Relaxed structures from a DFT study of a Ga vacancy near the interface of pseudomorphic Al0.5Ga0.5N on GaN(0001)

They can include metastable forms and reference structures, such as a clean host or a free molecule. Learned potentials proposed many of the starting structures, and made any amorphous part.

A periodic cell (Al40Ga119N160, charge +2, net moment 3 μB), relaxed in r2SCAN:
319
Lattice="12.7344 0 0 0 11.0283 0 0 0 25.6158" pbc="T T T"
N 0 1.842 0.727
N 3.169 1.844 0.688
N 9.559 1.844 0.69
N 1.588 4.594 0.682
N 4.766 4.601 0.733
N 7.969 4.599 0.691
N 11.145 4.597 0.727
N 6.365 7.347 0.682
N 3.18 7.35 0.727
N 9.556 7.352 0.727
N 12.732 7.352 0.68
N 1.592 10.111 0.726
N 4.772 10.092 0.688
N 7.961 10.096 0.733
N 11.14 10.11 0.68
N 6.365 1.836 0.947
Ga 4.722 0.887 1.332
Ga 8.008 0.895 1.347
Ga 11.148 0.912 1.344
Ga 6.372 3.73 1.348
Ga 1.581 6.429 1.339
Ga 7.958 6.441 1.344
Ga 12.728 9.185 1.336
Ga 1.585 0.918 1.355
Ga 0.005 3.681 1.352
Ga 3.17 3.678 1.351
Ga 9.554 3.677 1.353
Ga 4.775 6.445 1.354
Ga 11.152 6.436 1.351
Ga 3.176 9.184 1.354
Ga 6.362 9.178 1.351
Ga 9.567 9.186 1.354
N 1.59 0.919 3.306
N 4.766 0.914 3.296
N 7.964 0.916 3.305
N 11.14 0.917 3.3
N 0 3.677 3.306
N 3.178 3.676 3.304
N 6.367 3.683 3.305
N 9.549 3.675 3.305
N 1.587 6.432 3.298
N 4.774 6.435 3.306
N 7.956 6.433 3.3
N 11.143 6.434 3.306
N 3.182 9.19 3.306
N 6.364 9.187 3.303
N 9.553 9.19 3.306
N 12.73 9.189 3.296
Ga 3.176 1.84 3.942
Ga 6.363 1.837 3.93
Ga 9.554 1.84 3.943
Ga 12.731 1.839 3.939
Ga 1.587 4.597 3.943
Ga 4.767 4.598 3.939
Ga 7.962 4.598 3.943
Ga 11.142 4.596 3.94
Ga 6.365 7.35 3.944
Ga 3.177 7.351 3.938
Ga 9.55 7.351 3.938
Ga 12.732 7.354 3.939
Ga 1.586 10.108 3.937
Ga 4.772 10.104 3.942
Ga 7.957 10.102 3.939
Ga 11.143 10.108 3.941
N -0.001 1.837 5.893
N 3.184 1.837 5.893
N 6.366 1.837 5.885
N 9.55 1.837 5.894
N 1.591 4.595 5.895
N 4.775 4.594 5.892
N 7.958 4.594 5.894
N 11.142 4.594 5.893
N 0 7.352 5.893
N 3.183 7.351 5.892
N 6.367 7.351 5.895
N 9.55 7.351 5.892
N 1.591 10.108 5.891
N 4.775 10.109 5.893
N 7.958 10.108 5.891
N 11.143 10.108 5.894
Ga 1.592 0.917 6.533
Ga 4.777 0.919 6.532
Ga 7.959 0.918 6.532
Ga 11.145 0.918 6.533
Ga 0.001 3.675 6.534
Ga 3.185 3.675 6.533
Ga 6.368 3.674 6.532
Ga 9.553 3.675 6.533
Ga 1.593 6.433 6.533
Ga 4.776 6.432 6.534
Ga 7.961 6.433 6.534
Ga 11.144 6.432 6.533
Ga 0.002 9.189 6.533
Ga 3.184 9.189 6.532
Ga 6.369 9.189 6.533
Ga 9.553 9.189 6.533
N 1.589 0.918 8.484
N 4.774 0.919 8.481
N 7.956 0.919 8.483
N 11.14 0.919 8.482
N 3.182 3.676 8.482
N 6.364 3.675 8.484
N 9.548 3.676 8.482
N 12.732 3.675 8.485
N 1.59 6.433 8.482
N 4.773 6.432 8.485
N 7.957 6.432 8.483
N 11.14 6.433 8.485
N 3.181 9.19 8.484
N 6.365 9.19 8.482
N 9.548 9.19 8.485
N 12.732 9.19 8.482
Ga 3.181 1.838 9.124
Ga 6.362 1.837 9.128
Ga 9.547 1.838 9.124
Ga 12.729 1.837 9.127
Ga 1.589 4.596 9.124
Ga 4.77 4.594 9.127
Ga 7.955 4.595 9.125
Ga 11.137 4.594 9.127
Ga 3.178 7.351 9.127
Ga 6.364 7.353 9.125
Ga 9.545 7.351 9.127
Ga 12.731 7.353 9.124
Ga 1.587 10.108 9.127
Ga 4.772 10.11 9.124
Ga 7.954 10.109 9.127
Ga 11.139 10.11 9.124
N 3.184 1.839 11.072
N 6.363 1.836 11.078
N 9.551 1.839 11.072
N 12.73 1.836 11.077
N 1.592 4.596 11.072
N 4.771 4.593 11.078
N 7.959 4.595 11.072
N 11.138 4.593 11.078
N 0 7.353 11.072
N 3.179 7.35 11.077
N 6.367 7.353 11.072
N 9.546 7.35 11.078
N 1.588 10.107 11.077
N 4.776 10.11 11.072
N 7.954 10.108 11.078
N 11.143 10.11 11.072
Ga 1.593 0.919 11.713
Ga 4.773 0.917 11.724
Ga 7.96 0.919 11.713
Ga 11.14 0.917 11.723
Ga 0.001 3.676 11.712
Ga 3.181 3.674 11.723
Ga 6.368 3.676 11.713
Ga 9.548 3.674 11.724
Ga 1.589 6.431 11.723
Ga 4.776 6.433 11.712
Ga 7.957 6.431 11.723
Ga 11.144 6.433 11.712
Ga 3.185 9.191 11.713
Ga 6.365 9.189 11.723
Ga 9.552 9.19 11.713
Ga 12.732 9.188 11.723
N 1.622 0.937 13.659
N 4.743 0.901 13.684
N 7.989 0.937 13.66
N 11.11 0.901 13.683
N 0.03 3.694 13.658
N 3.151 3.658 13.683
N 6.397 3.694 13.66
N 9.518 3.658 13.684
N 1.559 6.415 13.682
N 7.926 6.414 13.682
N 4.805 6.451 13.659
N 11.173 6.452 13.658
N 3.214 9.208 13.659
N 6.335 9.172 13.683
N 9.581 9.208 13.659
N 12.702 9.172 13.682
Ga 0 1.839 14.279
Al 3.182 1.838 14.268
Ga 6.367 1.838 14.281
Al 9.55 1.838 14.268
Al 1.59 4.595 14.267
Ga 4.775 4.596 14.28
Al 7.957 4.595 14.268
Ga 11.143 4.596 14.278
Al -0.001 7.352 14.267
Ga 3.183 7.353 14.279
Al 6.366 7.352 14.266
Ga 9.551 7.352 14.279
Ga 1.591 10.11 14.279
Al 4.774 10.109 14.268
Ga 7.959 10.11 14.28
Al 11.142 10.109 14.267
N 3.15 1.818 16.162
N 9.516 1.818 16.162
N 0.029 1.855 16.235
N 6.395 1.855 16.239
N 1.557 4.576 16.159
N 4.804 4.612 16.237
N 7.924 4.576 16.162
N 11.172 4.613 16.234
N 6.333 7.332 16.159
N 12.7 7.333 16.16
N 3.211 7.369 16.235
N 9.58 7.369 16.235
N 1.62 10.126 16.235
N 4.741 10.09 16.162
N 7.987 10.126 16.238
N 11.109 10.09 16.16
Al 1.594 0.92 16.798
Ga 4.766 0.914 16.803
Al 7.962 0.921 16.8
Ga 11.135 0.913 16.801
Al 0.003 3.679 16.799
Ga 3.172 3.672 16.8
Al 6.37 3.679 16.8
Ga 9.544 3.672 16.799
Ga 1.582 6.428 16.803
Al 4.778 6.437 16.797
Ga 7.95 6.43 16.801
Al 11.146 6.436 16.799
Al 3.185 9.192 16.799
Ga 6.358 9.184 16.8
Al 9.556 9.192 16.797
Ga 12.725 9.185 16.804
N 1.624 0.938 18.693
N 7.991 0.939 18.701
N 0.033 3.696 18.694
N 6.4 3.695 18.701
N 4.809 6.455 18.692
N 11.177 6.453 18.694
N 3.216 9.21 18.694
N 9.587 9.209 18.692
N 4.743 0.9 18.77
N 11.111 0.899 18.762
N 3.147 3.658 18.76
N 9.521 3.659 18.759
N 1.558 6.415 18.764
N 7.926 6.416 18.762
N 6.333 9.168 18.761
N 12.701 9.172 18.765
Ga 0.006 1.843 19.326
Al 3.173 1.837 19.323
Ga 6.372 1.841 19.32
Al 9.552 1.839 19.319
Al 1.584 4.594 19.327
Ga 4.774 4.603 19.318
Al 7.96 4.596 19.319
Ga 11.151 4.601 19.328
Al 6.362 7.347 19.327
Ga 3.188 7.356 19.327
Ga 9.559 7.356 19.327
Al 12.729 7.351 19.328
Ga 1.597 10.113 19.329
Al 4.769 10.101 19.323
Ga 7.966 10.104 19.318
Al 11.138 10.107 19.328
N 3.144 1.821 21.218
N 9.519 1.823 21.213
N 1.554 4.575 21.224
N 7.93 4.576 21.213
N 6.331 7.327 21.226
N 12.698 7.333 21.224
N 4.741 10.082 21.218
N 11.105 10.091 21.225
N 0.03 1.858 21.293
N 6.396 1.855 21.323
N 4.798 4.613 21.283
N 11.173 4.614 21.295
N 3.213 7.369 21.294
N 9.582 7.37 21.294
N 1.623 10.128 21.296
N 7.987 10.119 21.283
Ga 4.764 0.912 21.829
Al 7.969 0.915 21.813
Ga 3.17 3.672 21.85
Al 6.369 3.687 21.813
Al 1.593 0.921 21.853
Ga 11.136 0.916 21.85
Al 0.003 3.679 21.856
Ga 9.544 3.672 21.851
Ga 1.58 6.429 21.854
Al 4.776 6.434 21.854
Ga 7.954 6.429 21.851
Al 11.148 6.437 21.856
Al 3.184 9.19 21.854
Ga 6.357 9.18 21.85
Al 9.555 9.192 21.853
Ga 12.724 9.186 21.856
N 8.206 0.816 23.695
N 6.403 3.943 23.695
N 4.511 0.765 23.755
N 1.61 0.938 23.756
N 11.119 0.901 23.819
N 0.035 3.698 23.758
N 3.137 3.661 23.822
N 9.525 3.661 23.824
N 1.55 6.412 23.82
N 7.935 6.423 23.821
N 4.802 6.457 23.759
N 11.181 6.456 23.758
N 3.206 9.195 23.757
N 6.332 9.156 23.822
N 9.591 9.206 23.757
N 12.697 9.171 23.822
Ga 0.002 1.849 24.388
Al 3.12 1.867 24.417
Al 9.601 1.868 24.42
Al 1.577 4.601 24.395
Ga 4.732 4.611 24.408
Al 8.013 4.624 24.42
Ga 11.16 4.608 24.388
Ga 3.171 7.344 24.388
Al 6.365 7.335 24.395
Ga 9.57 7.356 24.388
Al 12.73 7.355 24.393
Al 4.767 10.036 24.417
Ga 1.589 10.11 24.385
Ga 7.955 10.062 24.408
Al 11.142 10.11 24.393

A periodic cell (Al40Ga119N160, charge +1), relaxed in r2SCAN:
319
Lattice="12.7344 0 0 0 11.0283 0 0 0 25.6158" pbc="T T T"
N -0.001 1.842 0.726
N 3.169 1.844 0.688
N 9.557 1.845 0.689
N 1.588 4.594 0.681
N 4.766 4.601 0.733
N 7.967 4.6 0.69
N 11.145 4.597 0.727
N 6.364 7.348 0.681
N 3.18 7.35 0.726
N 9.555 7.353 0.726
N 12.731 7.352 0.679
N 1.591 10.111 0.725
N 4.771 10.093 0.687
N 7.959 10.098 0.731
N 11.139 10.111 0.679
N 6.362 1.838 0.951
Ga 4.721 0.888 1.341
Ga 11.146 0.912 1.35
Ga 1.58 6.429 1.345
Ga 12.726 9.185 1.342
Ga 1.583 0.918 1.361
Ga 8.005 0.898 1.353
Ga 0.004 3.681 1.359
Ga 3.169 3.678 1.358
Ga 6.371 3.73 1.357
Ga 9.553 3.678 1.359
Ga 4.775 6.446 1.361
Ga 7.957 6.442 1.351
Ga 11.151 6.437 1.357
Ga 3.174 9.184 1.361
Ga 6.361 9.18 1.357
Ga 9.565 9.187 1.359
N 1.59 0.919 3.308
N 4.765 0.914 3.299
N 7.964 0.917 3.306
N 11.14 0.918 3.3
N 0 3.677 3.307
N 3.178 3.676 3.305
N 6.367 3.684 3.309
N 9.549 3.676 3.306
N 1.587 6.432 3.299
N 4.774 6.436 3.308
N 7.957 6.434 3.301
N 11.143 6.434 3.307
N 3.181 9.19 3.307
N 6.363 9.187 3.304
N 9.552 9.191 3.307
N 12.73 9.189 3.297
Ga 3.176 1.84 3.948
Ga 6.364 1.837 3.936
Ga 9.556 1.84 3.949
Ga 12.732 1.839 3.945
Ga 1.588 4.598 3.948
Ga 4.768 4.598 3.946
Ga 7.963 4.6 3.95
Ga 11.144 4.597 3.945
Ga -0.001 7.354 3.945
Ga 3.178 7.351 3.944
Ga 6.366 7.35 3.95
Ga 9.551 7.352 3.944
Ga 1.587 10.108 3.943
Ga 4.772 10.103 3.948
Ga 7.958 10.103 3.945
Ga 11.143 10.109 3.946
N 3.182 1.838 5.896
N 6.365 1.837 5.888
N 9.549 1.838 5.897
N 12.732 1.838 5.896
N 1.59 4.595 5.898
N 4.773 4.595 5.895
N 7.957 4.595 5.897
N 11.141 4.595 5.896
N 3.182 7.352 5.895
N 6.366 7.352 5.898
N 9.549 7.352 5.895
N 12.733 7.352 5.896
N 1.589 10.109 5.894
N 4.774 10.109 5.896
N 7.957 10.109 5.894
N 11.141 10.109 5.896
Ga 1.589 0.918 6.535
Ga 4.774 0.919 6.533
Ga 7.956 0.919 6.533
Ga 11.142 0.918 6.535
Ga 3.181 3.676 6.535
Ga 6.365 3.675 6.534
Ga 9.55 3.676 6.535
Ga 12.732 3.676 6.536
Ga 1.59 6.434 6.535
Ga 4.773 6.433 6.536
Ga 7.958 6.434 6.536
Ga 11.141 6.433 6.535
Ga 3.18 9.189 6.534
Ga 6.366 9.19 6.535
Ga 9.55 9.19 6.535
Ga 12.733 9.19 6.534
N 1.59 0.918 8.488
N 4.774 0.919 8.484
N 7.956 0.919 8.487
N 11.14 0.919 8.486
N 3.182 3.675 8.486
N 6.365 3.675 8.487
N 9.549 3.676 8.486
N 12.732 3.675 8.489
N 1.59 6.433 8.486
N 4.773 6.432 8.489
N 7.957 6.433 8.486
N 11.14 6.433 8.488
N 3.182 9.19 8.488
N 6.365 9.19 8.486
N 9.548 9.19 8.488
N 12.732 9.19 8.486
Ga 3.183 1.838 9.121
Ga 6.364 1.837 9.124
Ga 9.55 1.838 9.122
Ga 12.731 1.837 9.124
Ga 1.591 4.595 9.122
Ga 4.773 4.594 9.124
Ga 7.958 4.595 9.122
Ga 11.14 4.594 9.124
Ga -0.001 7.352 9.121
Ga 3.18 7.351 9.124
Ga 6.366 7.352 9.122
Ga 9.548 7.351 9.124
Ga 1.589 10.108 9.124
Ga 4.774 10.11 9.121
Ga 7.956 10.108 9.124
Ga 11.142 10.109 9.122
N 3.184 1.838 11.075
N 6.363 1.836 11.08
N 9.551 1.838 11.075
N 12.73 1.836 11.08
N 1.593 4.596 11.075
N 4.771 4.593 11.08
N 7.959 4.595 11.075
N 11.138 4.593 11.08
N 0 7.353 11.074
N 3.18 7.35 11.08
N 6.368 7.353 11.075
N 9.546 7.35 11.08
N 1.588 10.107 11.08
N 4.776 10.11 11.075
N 7.955 10.107 11.08
N 11.143 10.11 11.075
Ga 1.591 0.919 11.707
Ga 4.772 0.917 11.718
Ga 7.959 0.919 11.707
Ga 11.139 0.917 11.717
Ga 0 3.676 11.706
Ga 3.18 3.674 11.718
Ga 6.367 3.676 11.707
Ga 9.547 3.674 11.718
Ga 1.588 6.431 11.717
Ga 4.775 6.433 11.707
Ga 7.955 6.431 11.717
Ga 11.142 6.434 11.706
Ga 3.183 9.19 11.707
Ga 6.363 9.189 11.717
Ga 9.55 9.191 11.707
Ga 12.731 9.188 11.717
N 1.622 0.937 13.66
N 4.743 0.9 13.685
N 7.989 0.937 13.661
N 11.11 0.901 13.684
N 0.03 3.694 13.659
N 3.151 3.657 13.684
N 6.397 3.693 13.661
N 9.518 3.657 13.684
N 1.559 6.415 13.683
N 7.927 6.414 13.683
N 4.805 6.45 13.66
N 11.173 6.451 13.659
N 3.214 9.208 13.66
N 6.335 9.172 13.684
N 9.581 9.208 13.66
N 12.702 9.172 13.683
Ga 0 1.839 14.273
Al 3.183 1.837 14.262
Ga 6.367 1.838 14.275
Al 9.55 1.837 14.263
Al 1.591 4.595 14.261
Ga 4.775 4.595 14.274
Al 7.958 4.595 14.262
Ga 11.143 4.596 14.272
Al -0.001 7.352 14.262
Ga 3.183 7.352 14.273
Al 6.366 7.351 14.261
Ga 9.551 7.352 14.273
Ga 1.591 10.109 14.273
Al 4.774 10.109 14.262
Ga 7.959 10.109 14.274
Al 11.142 10.109 14.261
N 3.15 1.818 16.16
N 9.517 1.818 16.16
N 0.029 1.855 16.233
N 6.396 1.854 16.238
N 1.557 4.576 16.158
N 4.804 4.611 16.236
N 7.924 4.575 16.16
N 11.172 4.612 16.233
N 6.333 7.332 16.157
N 12.701 7.333 16.159
N 3.212 7.369 16.234
N 9.58 7.369 16.233
N 1.62 10.126 16.234
N 4.741 10.09 16.16
N 7.988 10.126 16.236
N 11.11 10.089 16.158
Al 1.594 0.92 16.794
Ga 4.766 0.913 16.797
Al 7.963 0.921 16.795
Ga 11.136 0.913 16.796
Al 0.003 3.678 16.794
Ga 3.173 3.672 16.795
Al 6.37 3.678 16.795
Ga 9.544 3.672 16.794
Ga 1.582 6.428 16.798
Al 4.778 6.436 16.792
Ga 7.951 6.43 16.796
Al 11.147 6.435 16.794
Al 3.185 9.191 16.794
Ga 6.358 9.183 16.795
Al 9.556 9.191 16.792
Ga 12.726 9.185 16.799
N 1.625 0.938 18.69
N 7.992 0.939 18.698
N 0.034 3.696 18.691
N 6.401 3.694 18.697
N 4.809 6.454 18.689
N 11.178 6.453 18.691
N 3.216 9.209 18.691
N 9.588 9.209 18.689
N 4.743 0.9 18.767
N 11.112 0.899 18.759
N 3.148 3.657 18.758
N 9.521 3.659 18.756
N 1.558 6.414 18.762
N 7.927 6.416 18.759
N 6.333 9.167 18.758
N 12.702 9.172 18.762
Ga 0.007 1.843 19.323
Al 3.174 1.837 19.319
Ga 6.372 1.84 19.316
Al 9.553 1.839 19.314
Al 1.585 4.593 19.325
Ga 4.775 4.602 19.314
Al 7.961 4.595 19.315
Ga 11.151 4.6 19.325
Al 6.362 7.346 19.324
Ga 3.188 7.356 19.324
Ga 9.56 7.356 19.324
Al 12.73 7.35 19.326
Ga 1.597 10.113 19.326
Al 4.77 10.1 19.319
Ga 7.966 10.104 19.314
Al 11.139 10.107 19.325
N 3.145 1.821 21.214
N 9.52 1.823 21.209
N 1.555 4.575 21.221
N 7.931 4.575 21.21
N 6.332 7.326 21.223
N 12.698 7.333 21.222
N 4.741 10.081 21.215
N 11.105 10.091 21.222
N 0.031 1.858 21.29
N 6.397 1.854 21.318
N 4.799 4.612 21.28
N 11.174 4.614 21.292
N 3.214 7.368 21.291
N 9.583 7.37 21.291
N 1.623 10.128 21.293
N 7.987 10.118 21.279
Ga 4.765 0.911 21.827
Al 7.97 0.915 21.809
Ga 11.136 0.916 21.85
Al 6.371 3.685 21.811
Ga 6.357 9.18 21.85
Al 1.594 0.921 21.853
Al 0.003 3.679 21.856
Ga 3.171 3.671 21.85
Ga 9.545 3.672 21.851
Ga 1.58 6.429 21.854
Al 4.776 6.433 21.854
Ga 7.954 6.428 21.851
Al 11.148 6.437 21.856
Al 3.185 9.189 21.854
Al 9.555 9.192 21.853
Ga 12.725 9.186 21.857
N 8.206 0.817 23.689
N 6.405 3.94 23.692
N 4.512 0.765 23.752
N 1.612 0.937 23.754
N 11.118 0.901 23.817
N 0.035 3.698 23.756
N 3.138 3.661 23.82
N 9.525 3.661 23.821
N 1.55 6.412 23.818
N 7.935 6.423 23.818
N 4.804 6.455 23.757
N 11.181 6.456 23.756
N 3.206 9.194 23.755
N 6.331 9.156 23.82
N 9.589 9.207 23.754
N 12.696 9.172 23.82
Ga 0.002 1.849 24.393
Al 3.122 1.867 24.421
Al 9.6 1.869 24.423
Al 1.577 4.601 24.399
Ga 4.734 4.609 24.413
Al 8.013 4.623 24.424
Ga 11.16 4.608 24.392
Ga 3.172 7.343 24.393
Al 6.366 7.335 24.399
Ga 9.569 7.357 24.392
Al 12.73 7.355 24.397
Al 4.766 10.036 24.421
Ga 1.589 10.109 24.39
Ga 7.953 10.063 24.411
Al 11.141 10.11 24.397

A periodic cell (Al40Ga119N160, charge -3), relaxed in r2SCAN:
319
Lattice="12.7344 0 0 0 11.0283 0 0 0 25.6158" pbc="T T T"
N 3.165 1.84 0.693
N 9.563 1.841 0.697
N 1.586 4.594 0.697
N 4.766 4.603 0.741
N 7.97 4.606 0.697
N 11.147 4.597 0.743
N 3.176 7.349 0.749
N 6.365 7.346 0.695
N 9.562 7.353 0.749
N 12.733 7.352 0.695
N 1.591 10.113 0.739
N 4.766 10.088 0.693
N 7.963 10.096 0.74
N 11.142 10.112 0.695
N 0.001 1.843 0.751
N 6.369 1.839 0.979
Ga 1.603 0.927 1.346
Ga 4.797 0.928 1.269
Ga 7.938 0.934 1.296
Ga 11.131 0.923 1.334
Ga 3.189 3.666 1.328
Ga 6.372 3.651 1.296
Ga 9.535 3.668 1.329
Ga 1.587 6.426 1.338
Ga 4.78 6.428 1.34
Ga 7.954 6.426 1.33
Ga 11.147 6.434 1.35
Ga 3.192 9.195 1.344
Ga 6.361 9.193 1.323
Ga 9.549 9.198 1.342
Ga 12.729 9.193 1.33
Ga 0.004 3.679 1.351
N 1.585 0.919 3.318
N 4.738 0.897 3.315
N 7.994 0.9 3.327
N 11.147 0.917 3.31
N 0.001 3.678 3.319
N 3.178 3.675 3.309
N 6.368 3.716 3.327
N 9.55 3.676 3.31
N 1.585 6.429 3.311
N 4.772 6.441 3.315
N 7.961 6.44 3.308
N 11.147 6.432 3.318
N 3.176 9.185 3.316
N 6.364 9.187 3.307
N 9.559 9.186 3.315
N 12.731 9.187 3.306
Ga 6.364 1.836 3.806
Ga 3.187 1.832 3.925
Ga 9.549 1.833 3.927
Ga 12.733 1.836 3.926
Ga 1.595 4.591 3.93
Ga 4.778 4.596 3.92
Ga 7.954 4.598 3.925
Ga 11.138 4.591 3.926
Ga 0 7.353 3.93
Ga 3.181 7.351 3.923
Ga 6.367 7.354 3.923
Ga 9.55 7.353 3.923
Ga 1.591 10.11 3.923
Ga 4.772 10.112 3.922
Ga 7.96 10.11 3.92
Ga 11.141 10.111 3.926
N 3.177 1.84 5.902
N 6.365 1.837 5.855
N 9.556 1.841 5.903
N 12.733 1.838 5.899
N 1.589 4.596 5.901
N 4.768 4.598 5.9
N 7.964 4.598 5.902
N 11.143 4.596 5.899
N 6.366 7.349 5.897
N -0.001 7.353 5.9
N 3.18 7.351 5.897
N 9.552 7.351 5.897
N 1.589 10.108 5.897
N 4.774 10.102 5.901
N 7.958 10.101 5.899
N 11.143 10.109 5.899
Ga 1.592 0.919 6.517
Ga 4.785 0.923 6.489
Ga 7.947 0.923 6.489
Ga 11.14 0.919 6.517
Ga 3.183 3.675 6.516
Ga 6.365 3.664 6.488
Ga 9.55 3.676 6.516
Ga 12.733 3.675 6.518
Ga 1.591 6.433 6.517
Ga 4.774 6.431 6.514
Ga 7.958 6.432 6.515
Ga 11.141 6.432 6.517
Ga -0.001 9.191 6.517
Ga 3.183 9.19 6.515
Ga 6.366 9.188 6.513
Ga 9.548 9.19 6.516
N 1.589 0.917 8.486
N 4.775 0.919 8.469
N 7.956 0.918 8.472
N 11.142 0.917 8.484
N 3.181 3.676 8.483
N 6.365 3.674 8.471
N 9.551 3.676 8.483
N 12.732 3.675 8.486
N 1.59 6.432 8.483
N 4.773 6.433 8.485
N 7.958 6.434 8.482
N 11.141 6.432 8.486
N 3.18 9.189 8.485
N 6.366 9.188 8.482
N 9.551 9.189 8.485
N 12.733 9.189 8.483
Ga 3.187 1.836 9.1
Ga 6.365 1.836 9.097
Ga 9.547 1.836 9.1
Ga 12.732 1.836 9.11
Ga 1.592 4.594 9.108
Ga 4.776 4.592 9.102
Ga 7.956 4.593 9.099
Ga 11.139 4.593 9.111
Ga 0 7.352 9.108
Ga 3.182 7.351 9.11
Ga 6.367 7.353 9.106
Ga 9.548 7.351 9.11
Ga 1.589 10.107 9.11
Ga 4.775 10.112 9.099
Ga 7.956 10.111 9.102
Ga 11.142 10.109 9.108
N 3.184 1.838 11.062
N 6.363 1.835 11.065
N 9.551 1.838 11.062
N 12.73 1.836 11.073
N 1.592 4.596 11.067
N 4.772 4.592 11.067
N 7.959 4.595 11.062
N 11.139 4.593 11.073
N 3.179 7.35 11.072
N 9.547 7.35 11.072
N 0.001 7.353 11.068
N 6.368 7.352 11.066
N 1.587 10.106 11.073
N 4.775 10.11 11.062
N 7.955 10.107 11.067
N 11.144 10.109 11.067
Ga 1.592 0.919 11.698
Ga 4.772 0.917 11.704
Ga 7.958 0.919 11.694
Ga 11.138 0.917 11.708
Ga 0 3.676 11.699
Ga 3.181 3.673 11.706
Ga 6.367 3.675 11.693
Ga 9.546 3.673 11.706
Ga 1.588 6.431 11.711
Ga 4.775 6.432 11.696
Ga 7.955 6.43 11.707
Ga 11.142 6.433 11.7
Ga 3.184 9.191 11.697
Ga 6.364 9.189 11.705
Ga 9.549 9.191 11.697
Ga 12.731 9.188 11.711
N 1.622 0.936 13.648
N 7.989 0.936 13.645
N 0.031 3.694 13.649
N 6.397 3.694 13.644
N 4.805 6.451 13.647
N 3.214 9.208 13.648
N 9.581 9.208 13.648
N 4.742 0.9 13.669
N 11.11 0.9 13.672
N 3.151 3.657 13.671
N 9.518 3.657 13.671
N 1.559 6.415 13.674
N 7.927 6.414 13.67
N 11.174 6.452 13.65
N 6.334 9.171 13.669
N 12.702 9.171 13.675
Ga 0 1.838 14.276
Al 3.183 1.837 14.26
Ga 6.367 1.838 14.271
Al 9.549 1.837 14.259
Al 1.591 4.594 14.262
Ga 4.776 4.595 14.273
Al 7.957 4.594 14.259
Ga 11.143 4.596 14.275
Al -0.001 7.352 14.265
Ga 3.184 7.352 14.276
Al 6.366 7.351 14.259
Ga 9.55 7.352 14.275
Ga 1.592 10.109 14.276
Al 4.774 10.109 14.26
Ga 7.959 10.11 14.274
Al 11.141 10.108 14.262
N 3.149 1.817 16.146
N 9.517 1.817 16.145
N 1.556 4.576 16.149
N 7.924 4.575 16.145
N 6.332 7.331 16.144
N 4.74 10.088 16.146
N 11.109 10.089 16.149
N 0.029 1.855 16.224
N 6.396 1.854 16.217
N 4.804 4.612 16.221
N 11.173 4.613 16.224
N 12.7 7.333 16.153
N 3.212 7.369 16.225
N 9.58 7.369 16.224
N 1.62 10.126 16.226
N 7.988 10.125 16.221
Al 1.597 0.922 16.806
Ga 4.767 0.913 16.813
Al 7.96 0.921 16.804
Ga 11.132 0.913 16.812
Al 0.004 3.679 16.806
Ga 3.174 3.669 16.809
Al 6.37 3.676 16.804
Ga 9.541 3.671 16.806
Ga 1.583 6.428 16.815
Al 4.78 6.435 16.804
Ga 7.948 6.428 16.811
Al 11.146 6.436 16.808
Al 3.188 9.193 16.807
Ga 6.356 9.183 16.811
Al 9.554 9.193 16.806
Ga 12.725 9.186 16.817
N 1.625 0.938 18.686
N 7.992 0.938 18.68
N 0.034 3.696 18.688
N 3.147 3.656 18.748
N 6.401 3.695 18.679
N 9.52 3.658 18.745
N 4.81 6.454 18.683
N 11.177 6.454 18.691
N 3.216 9.21 18.687
N 6.332 9.166 18.749
N 9.588 9.21 18.686
N 4.742 0.898 18.75
N 11.11 0.899 18.754
N 1.558 6.414 18.76
N 7.926 6.415 18.753
N 12.701 9.173 18.764
Al 9.54 1.835 19.342
Al 1.588 4.589 19.347
Al 7.952 4.588 19.342
Al 12.728 7.35 19.349
Ga 0.007 1.841 19.356
Al 3.182 1.834 19.351
Ga 6.373 1.841 19.373
Ga 4.784 4.595 19.351
Ga 11.147 4.598 19.352
Al 6.36 7.346 19.352
Ga 3.196 7.357 19.355
Ga 9.554 7.358 19.357
Ga 1.604 10.116 19.357
Al 4.772 10.107 19.352
Ga 7.962 10.115 19.352
Al 11.132 10.108 19.352
N 3.142 1.825 21.213
N 9.521 1.828 21.206
N 1.551 4.577 21.226
N 7.937 4.573 21.206
N 6.332 7.317 21.23
N 12.699 7.337 21.231
N 4.744 10.075 21.214
N 11.104 10.094 21.232
N 0.03 1.858 21.298
N 6.4 1.856 21.294
N 4.793 4.611 21.277
N 11.177 4.617 21.297
N 3.214 7.368 21.298
N 9.583 7.371 21.299
N 1.625 10.131 21.303
N 7.983 10.114 21.278
Al 1.61 0.933 21.892
Al 7.958 0.925 21.936
Ga 11.114 0.925 21.899
Al 0.005 3.679 21.882
Ga 3.182 3.662 21.884
Al 6.375 3.671 21.936
Ga 9.53 3.665 21.884
Ga 1.586 6.427 21.883
Al 4.784 6.419 21.898
Ga 7.946 6.408 21.899
Al 11.145 6.438 21.883
Al 3.202 9.199 21.894
Ga 6.355 9.184 21.887
Al 9.543 9.202 21.898
Ga 12.723 9.194 21.888
Ga 4.786 0.921 21.966
N 8.18 0.837 23.711
N 6.411 3.91 23.711
N 4.552 0.785 23.793
N 11.142 0.913 23.845
N 1.59 0.953 23.776
N 0.035 3.703 23.771
N 3.137 3.658 23.831
N 9.527 3.663 23.832
N 1.545 6.404 23.835
N 7.958 6.444 23.845
N 11.19 6.448 23.772
N 4.785 6.475 23.779
N 3.192 9.171 23.777
N 6.329 9.156 23.832
N 9.61 9.186 23.777
N 12.701 9.172 23.839
Ga 0.004 1.845 24.404
Al 3.204 1.816 24.393
Al 9.516 1.818 24.397
Al 1.594 4.586 24.406
Ga 4.821 4.561 24.385
Al 7.928 4.582 24.397
Ga 11.141 4.592 24.396
Ga 3.183 7.346 24.402
Al 6.363 7.343 24.398
Ga 9.565 7.364 24.401
Al 12.732 7.352 24.405
Ga 1.611 10.128 24.388
Al 4.765 10.128 24.392
Al 11.13 10.12 24.4
Ga 7.949 10.162 24.383
